First-principles data

- ordered Ta0.5Nb0.5P (Pmm2), under uniaxial strain of -1% in the [100] direction: DFT (PBE) near-Fermi-level density of states (DOS, window half-width ≈ 0.2 eV) 0.170 states/eV per atom